Simulation summary

compound	symmetry	case	functional	result
Co1−xCux (x = 0.254)	Fm-3m	configurationally random alloy	r²SCAN	average sphere-integrated spin moment magnitude per Co atom 1.94 μ_B; average sphere-integrated spin moment magnitude per Cu atom 0.05 μ_B
CuWxMo1−xO4 (x = 0.5)	P-1	configurationally random alloy	r²SCAN	average sphere-integrated spin moment magnitude per Cu atom 0.67 μ_B; average sphere-integrated spin moment magnitude per O atom 0.05 μ_B
MnAlxMg1−xGe (x = 0.25)	P4/nmm	configurationally random alloy	r²SCAN	average sphere-integrated spin moment magnitude per Mn atom 3.51 μ_B
V0.5Mn0.5O2	Pnma	random alloy	r2SCAN+U	average sphere-integrated spin moment magnitude per V atom 0.81 μ_B; average sphere-integrated spin moment magnitude per Mn atom 2.71 μ_B; average sphere-integrated spin moment magnitude per O atom 0.05 μ_B
(NbxMo1−x)2O5 (x = 0.625)	C2/c	configurationally random alloy	r²SCAN	average sphere-integrated spin moment magnitude per Mo atom 0.45 μ_B
GdTi0.625Ga0.375O3	Pnma	random alloy	r2SCAN+U	average sphere-integrated spin moment magnitude per Gd atom 6.84 μ_B; average sphere-integrated spin moment magnitude per Ti atom 0.66 μ_B
NixFe1−xMoO4 (x = 0.75)	P2/c	configurationally random alloy	r2SCAN+U	average sphere-integrated spin moment magnitude per Ni atom 1.69 μ_B; average sphere-integrated spin moment magnitude per Fe atom 3.39 μ_B
TixZn1−xNiSb (x = 0.75)	F-43m	configurationally random alloy	r²SCAN	average sphere-integrated spin moment magnitude per Ti atom 0.16 μ_B
NbxMn1−xNiP (x = 0.5)	Pnma	configurationally random alloy	r²SCAN	average sphere-integrated spin moment magnitude per Mn atom 3.59 μ_B
Ba3MnVO8	R-3m	configurationally random alloy	r2SCAN+U	average sphere-integrated spin moment magnitude per Mn atom 1.53 μ_B
SrV0.5Ge0.5O3	Pm-3m	random alloy	r2SCAN+U	average sphere-integrated spin moment magnitude per V atom 0.79 μ_B
Hf0.952Cr0.048Se2	P-3m1	random alloy	r2SCAN+rVV10	average sphere-integrated spin moment magnitude per Cr atom 2.89 μ_B
Ni2Si0.375Ge0.625O4	Fd-3m	configurationally random alloy	r2SCAN+U	average sphere-integrated spin moment magnitude per Ni atom 1.70 μ_B; average sphere-integrated spin moment magnitude per O atom 0.07 μ_B
CaVxSn1−xO3 (x = 0.125)	Pnma	configurationally random alloy	r2SCAN+U	average sphere-integrated spin moment magnitude per V atom 0.79 μ_B
Ca1.5Sr2.5IrO6	R-3c	configurationally random alloy	r²SCAN	average sphere-integrated spin moment magnitude per Ir atom 0.46 μ_B; average sphere-integrated spin moment magnitude per O atom 0.05 μ_B
Cu3V1.5As0.5O8	P-1	configurationally random alloy	r²SCAN	average sphere-integrated spin moment magnitude per Cu atom 0.66 μ_B; average sphere-integrated spin moment magnitude per O atom 0.05 μ_B
Cu2Zn0.25Mn0.75SiS4	Pmn2_1	configurationally random alloy	r²SCAN	average sphere-integrated spin moment magnitude per Mn atom 4.16 μ_B
Ta2V0.75Cr0.25O6	P42/mnm	random alloy	r2SCAN+U	average sphere-integrated spin moment magnitude per V atom 2.14 μ_B; average sphere-integrated spin moment magnitude per Cr atom 3.08 μ_B
Ba2Ta11Nb4O32	R-3	random alloy	r²SCAN	average sphere-integrated spin moment magnitude per Nb atom 0.10 μ_B
B0.969Fe0.031As	F-43m	random alloy	r²SCAN	average sphere-integrated spin moment magnitude per Fe atom 1.10 μ_B
Co2Mn0.25Zr0.75Sn	Fm-3m	configurationally random alloy	r²SCAN	average sphere-integrated spin moment magnitude per Co atom 1.16 μ_B; average sphere-integrated spin moment magnitude per Zr atom 0.18 μ_B; average sphere-integrated spin moment magnitude per Mn atom 3.60 μ_B
La2NiPt0.75Ti0.25O6	P21/c	random alloy	r2SCAN+U	average sphere-integrated spin moment magnitude per Ni atom 1.67 μ_B
(TixIn1−x)2O3 (x = 0.75)	R-3c	configurationally random alloy	r2SCAN+U	average sphere-integrated spin moment magnitude per Ti atom 0.66 μ_B
Ca4Ir0.25Pd0.75O6	R-3c	configurationally random alloy	r²SCAN	average sphere-integrated spin moment magnitude per Ir atom 0.46 μ_B